Calculated properties

At the CCSD(T)//ωB97X-D3(BJ) level, the abstraction TaF5(g) + GeH3(g) → TaF4(g) + GeH3F(g) (remark: the same calculation in ωB97M-V missed its lab check on transition metals' reaction enthalpies; strong spin-orbit coupling is left out) shows a reaction enthalpy at 298 K of 50.9 kJ/mol. At the ωB97M-V/SMD//B3LYP-D4 level, the oxidation of the Ge–Si bond in Ge(SiH3)3-SiH3 (a cluster model of SiGe) by aqueous H2O2 in the presence of NH3 (extra explicit H2O: 3, etchant: 1 M and preassociated, oxidation: multistep) (remark: this method missed its lab check) shows an electronic energy of the product complex relative to the separated reactants of -441.1 kJ/mol. At the HISS level, a Si₂Ge-back-bonded Ge dangling bond near the interface of SiO2 with strain-free Si0.75Ge0.25(001) (1.4 Å into the Si0.75Ge0.25 from interface 1, total charge 0, reaction: Ge• + H2O → Ge-OH + H) (remark: one path at one site in one model; the bonds that change differ from those named; the released atom ends up bonded, not free; more than one step, with one saddle converged; the products have a lower arrangement; not checked against measurements) shows a reverse barrier of 1.15 eV. According to DD-r2SCAN, the vacancy-oxygen pair (Va_Si–O_i) in 4H-SiC (h configuration on the Si sublattice, M(q = +1) = 1 μ_B, M(q = 0) = 0 μ_B) (remark: the same atoms are lower as another defect; the spin is unsure; may be a broken-symmetry spin state; the carrier changes its orbital on the way; such barriers missed their lab check, and real ones can be far lower) has a classical capture barrier from the configuration-coordinate curves (hole capture at charge 0) of 0.12 eV. At the ωB97M-V/C-PCM//B3LYP-D4 level, aqueous H2SO5 oxidation of the Si–H bond in the SiGe model cluster Si(GeH3)3–H (concerted oxidation pathway, 3 extra explicit waters, 1 mol L⁻¹ pre-associated etchant) (remark: this method missed its lab check; probably too high, as this functional overestimates saddles with a long O-O bond) shows a Gibbs energy of the transition state relative to the separated reactants (Si-O forms, H-O forms, Si-H breaks, O-O breaks and 2 H transfers, 25 °C) of 155.4 kJ/mol. According to r2SCAN ΔSCF on HSE06 geometries, an O atom (bonded to 1 Ga at 1.85 Å, 2 Zn at 1.91 to 2.08 Å and 1 In at 2.40 Å; 2.4 Å from the defect's centre; 3.5 Å into the amorphous InGaZn4O7 from the interface) at an O vacancy (charge +2; 2.7 Å into the amorphous InGaZn4O7 from the interface) in a stack of a-HfO2/a-InGaZn4O7 stack (remark: atoms' shifts narrowly missed their lab check; one small model of the interface; includes a wider rearrangement of the stack) has a core-level O 1s binding-energy shift (relative to the same atom without the defect) of 0.29 eV. At the DD-r2SCAN level, a carbon self-interstitial (C_i) in diamond (C) (net magnetization 0 μB (q = 0), 1 μB (q = -1)) (remark: the spin is unsure; may be a broken-symmetry spin state; such values missed their lab check) shows an emission width at 0 K (electron capture at charge 0) of 0.18 eV and an emission width at 0 K (hole capture at charge -1) of 0.19 eV. At the HSE06 hybrid DFT level, the nitrogen-vacancy pair (N_P–Va_P) in zincblende GaP (space group F-43m, no. 216) (charge 0, spin 1/2, about C1 symmetry, nucleus: P with 4 Ga at 2.35 to 2.45 Å, 2.45 Å from the atom with the most spin) (remark: this charge is never the stable one) shows a net spin on the atom (in its Voronoi cell) of 0.061 electrons, a net s spin on the atom (in its PAW sphere) of 0.008 electrons, a net p spin on the atom (in its PAW sphere) of 0.027 electrons and a net d spin on the atom (in its PAW sphere) of 0.002 electrons.